[PBEsol] Ta3Ge4Si2 (C2), (001) surface, 20.0 Å film: density of states N(E) averaged over approximately EF ± 0.2 eV = 0.544 states/eV per atom
[PBE] B2 VFe, (110) surface plane, 12.2 Å film (remark: doubtful): density of states N(E) averaged over approximately EF ± 0.2 eV = 1.155 states/eV per atom, spin polarization near the Fermi level = 36.28 %, highest spin moment of any atom = 1.115 μ_B
[PBEsol] Nb2BP (P63/mmc), (11-20) surface, 8.4 Å film: density of states N(E) averaged over approximately EF ± 0.2 eV = 0.601 states/eV per atom
[PBE+D3(BJ)] VS2 (vanadium(IV) sulfide) (P-3m1), nanosheet, 2 layers: density of states N(E) averaged over approximately EF ± 0.2 eV = 0.707 states/eV per atom
[LDA] Ni, (11-20) film, about 8 Å thick, with Co for the outermost Ni: density of states N(E) averaged over approximately EF ± 0.2 eV = 1.679 states/eV per atom, spin polarization near the Fermi level = -79.63 %, highest spin moment of any atom = 1.868 μ_B
[WC] Fe3Ni2 (R-3m): density of states N(E) averaged over approximately EF ± 0.2 eV = 1.116 states/eV per atom, spin polarization near the Fermi level = -70.40 %, highest spin moment of any atom = 2.727 μ_B; vs expt.: Fe0.6Ni0.4 (alloy, Fm-3m): ordered moment 2.44 μB (polycrystal, for Fe, 298 K, disordered, neutron scattering)
[PBEsol] Y3Ag2, (100) film, about 8 Å thick: density of states N(E) averaged over approximately EF ± 0.2 eV = 1.328 states/eV per atom
[r²SCAN] TaMoC2 (Imm2), (100) surface plane, 4.4 Å film: density of states N(E) averaged over approximately EF ± 0.2 eV = 0.635 states/eV per atom
[PBEsol] VO2 (vanadium(IV) oxide), (100)-oriented film, about 9 Å thick, with Se for the outermost O: density of states N(E) averaged over approximately EF ± 0.2 eV = 0.455 states/eV per atom, spin polarization near the Fermi level = 75.66 %, highest spin moment of any atom = 1.420 μ_B
[LDA] NiGe (nickel monogermanide), (100)-oriented film, about 8 Å thick, with Al for the outermost Ge (remark: doubtful): density of states N(E) averaged over approximately EF ± 0.2 eV = 0.578 states/eV per atom
[r²SCAN] ThS (thorium monosulphide) (Fm-3m), (110) surface plane, 8.0 Å film (remark: doubtful): density of states N(E) averaged over approximately EF ± 0.2 eV = 1.142 states/eV per atom
[PBE] K2NiF4-type Sr2FeO4 (remark: doubtful): density of states N(E) averaged over approximately EF ± 0.2 eV = 0.284 states/eV per atom, spin polarization near the Fermi level = -50.19 %
[WC] PtFe, (110)-oriented film, about 8 Å thick, with Co for the outermost Fe: density of states N(E) averaged over approximately EF ± 0.2 eV = 1.097 states/eV per atom, spin polarization near the Fermi level = -52.59 %, highest spin moment of any atom = 2.980 μ_B
[PBEsol] InCu3O2 (R-3m): density of states N(E) averaged over approximately EF ± 0.2 eV = 0.076 states/eV per atom
[PBE] Si3CSn2 (Imm2): density of states N(E) averaged over approximately EF ± 0.2 eV = 0.132 states/eV per atom
[r2SCAN+rVV10] EuB6 (Pm-3m) (remark: doubtful): density of states N(E) averaged over approximately EF ± 0.2 eV = 0.275 states/eV per atom, spin polarization near the Fermi level = 83.65 %